First-principles data

## amorphous indium-zinc oxide (1:1 In:Zn), O atom (bonded to 4 In; 3.68 Å from the defect) at an O vacancy holding two H (charge +2; as one H on metal and a hydroxyl; the missing O was bonded to 3 In; nearest metals In at 1.9 Å, In at 2.3 Å, In at 2.7 Å, Zn at 3.3 Å and Zn at 3.4 Å)
r2SCAN results
remark: not checked against measurements; a learned potential made the glass; includes a lasting rearrangement of the glass; without the cell's charged background, about 0.2 eV higher per unit of positive charge; with the core hole its sign may differ
O 1s binding energy shift in the initial-state approximation, relative to the O mean in the pristine film: 0.33 eV
defect-induced initial-state shift in the O 1s binding energy of the same atom: 0.07 eV

## TiSi (Pnma), interstitial P, another low site, P next to 4 Ti and 2 Si, 1.85 Å from the nearest ideal Ti site
PBEsol on rescaled r²SCAN geometries results
remark: not checked against measurements
E − E_ref (no ZPE, ref. = most stable site in r2SCAN, with P adjacent to 4 Ti + 4 Si): 0.18 eV